At the r2SCAN+SOC level, a neutral Ga self-interstitial (Ga_i) in SrAg2GaSn in Imm2, no. 44 (25-atom cell, μi = μi(pure element)) (remark: doubtful: it includes the strain energy of another functional's geometry) shows a formation energy of 1.31 eV. According to PBEsol, a neutral Rh antisite on the Sc site (RhSc) in Sc2Rh6B in Fm-3m, no. 225 (36-atom cell, μi = μi(pure element)) (remark: doubtful) has a formation energy of 3.54 eV. According to r2SCAN+SOC, a neutral Ta vacancy in Ta2WV3C6 in C2/m (24-atom cell, from the pure elements) has a formation energy of 4.03 eV. At the r2SCAN+rVV10 level, neutral N in an interstitial position (N_i) in Ti2AlC in R-3m, no. 166 (28-atom cell, μi = μi(pure element)) shows a formation energy of -1.38 eV. At the PBEsol level, a neutral vacancy on the Hf sublattice (VHf) in HfZrMoZn in F-43m, no. 216 (32-atom cell, μi = μi(pure element)) shows a formation energy of 3.50 eV. According to SOGGA11, a neutral vacancy on the S sublattice (VS) in LiLuS2 in R-3m, no. 166 (28-atom cell, μi = μi(pure element)) (remark: doubtful: it includes the strain energy of another functional's geometry) has a formation energy of 4.11 eV. At the mBEEF level, a neutral vacancy on the Ba sublattice (VBa) in Cs2BaThS4 in P2/m, no. 10 (32-atom cell, μi = μi(pure element)) (remark: doubtful: it includes the strain energy of another functional's geometry) shows a formation energy of 7.90 eV. At the OFR2 level, a neutral P antisite on the Ga site (PGa) (site 5 of 6) in ordered GaP0.5Sb0.5 in P1, no. 1 (24-atom cell, μi = μi(pure element)) (remark: doubtful: it includes the strain energy of another functional's geometry) shows a formation energy of 2.01 eV. At the PBEsol level, a neutral As vacancy in InAsO4 in Cmcm (36-atom cell, from the pure elements) (remark: doubtful: the cell isn't fully relaxed) shows a formation energy of 7.79 eV. At the MS1 level, a neutral vacancy on the Cr sublattice (VCr) in CrB2 in P63/mmc, no. 194 (chromium-rich, 48 atoms/cell) (remark: doubtful: it includes the strain energy of another functional's geometry) shows a formation energy of 2.98 eV. At the PBEsol level, a neutral Rh antisite on the Mo site (RhMo) in MoRh2 in Cmcm, no. 63 (rhodium-rich, 36 atoms/cell) shows a formation energy of -0.43 eV. At the SevenNet-l3i5 (machine-learned potential) level, a neutral Zn vacancy in K2ZnF4 in I4/mmm (35-atom cell, from the pure elements) shows a formation energy of 7.11 eV. At the r2SCAN level, a neutral Cl vacancy in TlHgInCl6 in P312 (27-atom cell, from the pure elements) shows a formation energy of 2.54 eV. At the optB86b-vdW level, a neutral vacancy on the Se sublattice (VSe) (site 5 of 7) in Hf3ZrSe7Te in P3m1, no. 156 (36-atom cell, μi = μi(pure element)) (remark: doubtful: it includes the strain energy of another functional's geometry) shows a formation energy of 3.69 eV. According to PET-OMAD-S (machine-learned potential), a neutral Zn antisite on the Sr site (ZnSr) (12-fold site) in SrCa3Zn in Cm, no. 8 (30-atom cell, μi = μi(pure element)) has a formation energy of 0.57 eV. At the PBEsol level, a neutral Sb self-interstitial (Sb_i) in Ga6AlAs6Sb in R3m, no. 160 (42-atom cell, μi = μi(pure element)) shows a formation energy of 3.20 eV. At the r2SCAN level, a neutral P antisite on the Al site (PAl) (site 1 of 2) in InAl2BP4 in R3m, no. 160 (32-atom cell, μi = μi(pure element)) shows a formation energy of 3.24 eV. According to MACE-MPA-0 (machine-learned potential), a neutral Se vacancy (site 1 of 3) in Cd5S2Se3 in Cm (30-atom cell, from the pure elements) has a formation energy of 2.64 eV. At the rev-vdW-DF2 level, a neutral vacancy on the As sublattice (VAs) (site 5 of 6) in In2BAs3 in P3m1, no. 156 (48-atom cell, μi = μi(pure element)) (remark: doubtful: it includes the strain energy of another functional's geometry) shows a formation energy of 1.12 eV. According to PET-OMat-S+D3(BJ) (machine-learned potential), a neutral vacancy on the P sublattice (VP) in Ga3AlPSb3 in Pmm2, no. 25 (32-atom cell, μi = μi(pure element)) has a formation energy of 2.90 eV. At the HSE06 level, a neutral Ge self-interstitial (Ge_i) in LaYRh2Ge4 in C2/m, no. 12 (32-atom cell, μi = μi(pure element)) (remark: doubtful: it includes the strain energy of another functional's geometry) shows a formation energy of 0.72 eV. According to PBEsol, a neutral vacancy on the Sn sublattice (VSn) (site 1 of 2) in PbSn2S3 in P-1, no. 2 (36-atom cell, μi = μi(pure element)) has a formation energy of 2.00 eV. According to PBEsol, a neutral Au-on-Ga antisite (next to 4 Au and 6 Cu) in Au3Cu7Ga4 in P-1 (28-atom cell, from the pure elements) has a formation energy of 0.25 eV. According to r2SCAN+SOC, a neutral Nb vacancy (site 3 of 3) in Nb2TiC3 in C2/m (36-atom cell, from the pure elements) (remark: doubtful: it includes the strain energy of another functional's geometry) has a formation energy of 5.44 eV.